First-principles data

| Crystal | Symmetry | Functional | Result |
|---|---|---|---|
| Ti3Ni2Pt2As4 | Pm | r2SCAN meta-GGA | Ti 3d contribution to N(E_F) in states per eV per Ti atom 0.54; Ni 3d contribution to N(E_F) in states per eV per Ni atom 0.26; Pt 5d contribution to N(E_F) in states per eV per Pt atom 0.11; As 4s contribution to N(E_F) in states per eV per As atom 0.007; As 4p contribution to N(E_F) in states per eV per As atom 0.081 |
| Zr₅S₈ | R3̄m, no. 166 | r2SCAN meta-GGA | Zr 4d contribution to N(E_F) in states per eV per Zr atom 0.72; S 3p contribution to N(E_F) in states per eV per S atom 0.098 |
| CuNiS2 | P-4m2 | r2SCAN meta-GGA | Cu 3d contribution to N(E_F) in states per eV per Cu atom 0.41; Ni 3d contribution to N(E_F) in states per eV per Ni atom 0.96; S 3p contribution to N(E_F) in states per eV per S atom 0.56 |
| CoNi₂Se₄ | Imma, no. 74 | r2SCAN meta-GGA | Ni 3d contribution to N(E_F) in states per eV per Ni atom 0.50; Co 3d contribution to N(E_F) in states per eV per Co atom 0.41; Se 4p contribution to N(E_F) in states per eV per Se atom 0.34 |
| Mg4Pd2Zn3 | P-3m1 | r2SCAN meta-GGA | Pd 4d contribution to N(E_F) in states per eV per Pd atom 0.12; Zn 3d contribution to N(E_F) in states per eV per Zn atom 0.004 |
| AlZrIr₂ | P4/mmm, no. 123 | r2SCAN meta-GGA | Ir 5d contribution to N(E_F) in states per eV per Ir atom 0.29; Zr 4d contribution to N(E_F) in states per eV per Zr atom 0.61; Al 3p contribution to N(E_F) in states per eV per Al atom 0.13 |
| La4Rh3Au | Pmm2 | r2SCAN meta-GGA | La 5d contribution to N(E_F) in states per eV per La atom 0.68; La 4f contribution to N(E_F) in states per eV per La atom 0.062; Rh 4d contribution to N(E_F) in states per eV per Rh atom 0.19; Au 5d contribution to N(E_F) in states per eV per Au atom 0.047 |
| InNi₂Er₄Ge₄ | C2/m, no. 12 | r2SCAN meta-GGA | Er 5d contribution to N(E_F) in states per eV per Er atom 0.33; Ni 3d contribution to N(E_F) in states per eV per Ni atom 0.38; In 5s contribution to N(E_F) in states per eV per In atom 0.013; In 5p contribution to N(E_F) in states per eV per In atom 0.15; Ge 4s contribution to N(E_F) in states per eV per Ge atom 0.012; Ge 4p contribution to N(E_F) in states per eV per Ge atom 0.16 |